{"formula": "bismuth(III) sulfide (Bi₂S₃)", "sg": "R-3m", "case": "free-standing 2D crystal, 1-layer-thick film", "xc": "DFT (LDA)", "cleaving energy [J/m²]": 0.3}